First-principles data

crystal; space group; system; method; result
TlBiSnCl₆ (thallium bismuth tin chloride); P4₂nm; -; r2SCAN+rVV10; "Tl 6s orbital occupancy per atom 2.0; occupied Tl 6s band center relative to the valence band maximum -3.52 eV; Tl 6p orbital occupancy per atom 0.7; Bi 6s orbital occupancy per atom 2.0; occupied Bi 6s band center relative to the valence band maximum -9.94 eV; Bi 6p orbital occupancy per atom 1.8"
intermetallic MgVPd₁₄; P4/mmm; -; r2SCAN; "closest Pd–Pd contact distance 2.72 angstrom; nearest-neighbour V–Pd distance 2.72 angstrom; nearest-neighbour Mg–Pd distance 2.75 angstrom"
ScMgB; R-3m; -; r2SCAN; "average Bader charge of Sc 1.30 e; average Bader charge of Mg -0.28 e; average Bader charge of B -1.02 e"
intermetallic Mg₄TiPt₅; P4/mmm; -; r2SCAN; "density of states at the Fermi energy including spin-orbit interaction 0.41 per eV per atom; SOC-corrected cohesive energy 4.62 eV atom⁻¹"
CdP₄ (cadmium tetraphosphide); P2₁/c; -; r2SCAN; "Cd 4d orbital occupancy per atom 10; occupied Cd 4d band center relative to the valence band maximum -9.04 eV; P 3p orbital occupancy per atom 3.6; occupied P 3p band center relative to the valence band maximum -4.54 eV"
intermetallic Mg₂PdZnGa; P2₁/m; -; r2SCAN; "optical reflectivity R at 450 nm 64 %; optical reflectivity R at 550 nm 59 %; optical reflectivity R at 633 nm 66 %; optical reflectivity R at 650 nm 67 %"
C12H9NO4S2; P-1; -; r2SCAN+rVV10; "effective mass of holes in the [11̄1̄] direction 1.3 mₑ; hole effective mass along a direction 27° from [111] 5.5 mₑ"
ordered ZnSn₀.₅Ge₀.₅P₂; I4̄; -; r2SCAN; valence-band separation Ev1 − Ev2 0.00 eV
C₈H₆AgF₆N₄P; Fdd2; -; r2SCAN+rVV10; "density-of-states mass of conduction electrons 6.7 mₑ; 300 K effective density of conduction-band states NC 4.3e+20 cm⁻³; gap to the next-higher conduction band 0.07 eV; hole mass 6.6 mₑ; DOS effective mass m*_DOS (holes) 11 mₑ; effective DOS Nv (T = 300 K) 9.3e+20 cm⁻³"
BaAgAuSiTe₄; C2; -; r2SCAN+rVV10; "mean Ag Bader volume 23.7 Å3; mean Ba Bader volume 29.2 Å3; mean Au Bader volume 27.8 Å3; mean Si Bader volume 15.8 Å3; mean Te Bader volume 39.7 Å3"
Nb2VRu5B2; P4/mbm; 99Ru Mössbauer spectrum; r2SCAN; mean isomer shift δ with respect to metallic ruthenium -0.07 mm/s
K₄SrCl₆ (potassium strontium chloride); R3̄c; -; r2SCAN+rVV10; calculated minimum direct band gap 5.73 eV
ordered Rb₀.₅K₀.₅InTe₂; I422; -; r2SCAN+rVV10; "Rb 4p orbital occupancy per atom 6.0; occupied Rb 4p band center relative to the valence band maximum -10.87 eV; K 3p orbital occupancy per atom 6.0; occupied K 3p band center relative to the valence band maximum -13.89 eV; In 5s orbital occupancy per atom 1.1; occupied In 5s band center relative to the valence band maximum -5.37 eV"
Ni₅O₄(AsO₄)₂; C2; -; r2SCAN+U; average electron effective mass 3.70 mₑ
Cu₅AuGe₂ (copper gold germanide); I4/mmm; -; r2SCAN; "nearest-neighbour Cu–Au distance 2.66 angstrom; closest Cu–Cu contact distance 2.66 angstrom; nearest-neighbour Cu–Ge distance 2.66 angstrom"
SmAu₂Si₂ (samarium gold silicide); I4/mmm; -; r2SCAN; "imaginary part of the dielectric constant due to interband transitions at 3 eV 18; imaginary part of the dielectric constant due to interband transitions at 5 eV 6.8"
BaNb₂O₃(AsO₄)₂; R3̄m; -; r2SCAN; "shear modulus G 48.0 GPa; E 120 GPa; Poisson's coefficient ν 0.25; volumetric mass density 4.33 g cm⁻³; bulk modulus (K) 74.6 GPa; universal anisotropy factor AU 0.64"
FeAl₂(PO₄)₃; P1; -; r2SCAN+U; "density-of-states mass of conduction electrons 30 mₑ; 300 K effective density of conduction-band states NC 4.2e+21 cm⁻³; splitting between the lowest CB and the next like-spin CB 0.00 eV; hole mass 29 mₑ; DOS effective mass m*_DOS (holes) 11 mₑ; effective DOS Nv (T = 300 K) 8.9e+20 cm⁻³"
KCuTiTeSeS; P21/m; -; r2SCAN; "energy above the ground-state hull 32 meV atom⁻¹; crystal binding energy relative to isolated atoms 3.95 eV atom⁻¹; volumetric mass density 4.57 g cm⁻³; energy of formation including the spin-orbit interaction -1.087 eV atom⁻¹"
Ag₂CrF₆ (silver chromium fluoride); P1̄; -; r2SCAN+U; "Ag 4d orbital occupancy per atom 9.8; mean energy of the filled silver 4d states measured from the Fermi level -1.14 eV; Cr 3d orbital occupancy per atom 3.7; mean energy of the filled chromium 3d states measured from the Fermi level -3.53 eV; F 2p orbital occupancy per atom 5.6; mean energy of the filled fluorine 2p states measured from the Fermi level -4.05 eV"
VMn₄Co₁₀Ge₅ (vanadium manganese cobalt germanide); R3̄m; -; r2SCAN; "nearest-neighbour V–Co distance 2.42 angstrom; nearest-neighbour Co–Ge distance 2.43 angstrom; nearest-neighbour Mn–Co distance 2.45 angstrom"
Zr₃PbO (zirconium lead oxide); Cmcm; -; r2SCAN; "unscreened free-electron (Drude) plasma energy 3.07 eV; unscreened plasma energy (minimum over polarisation directions) 2.33 eV; position of the lowest plasmon resonance 16.37 eV; absorptance averaged over the solar spectrum in the opaque limit 45 %; fraction of daylight transmitted by a 10-nm-thick film 26 %; spectral width of the hyperbolic regime 0.00 eV"
AgBiPtS₃ (silver bismuth platinum sulfide); P2₁2₁2₁; -; r2SCAN; "occupied Pt 5d band center relative to the valence band maximum -3.20 eV; S 3p orbital occupancy per atom 4.6; occupied S 3p band center relative to the valence band maximum -3.54 eV"
AgCu₂SnF₈ (silver copper tin fluoride); C2/m; 119Sn Mössbauer spectrum; r2SCAN; "Sn Mössbauer isomer shift with respect to CaSnO₃ or SnO₂ -0.14 mm/s; ΔEQ(Sn) -0.18 mm/s; principal component of the electric field gradient at the tin site 2.04 ×10²¹ V/m²; (Vxx − Vyy)/Vzz at the Sn site 0.66"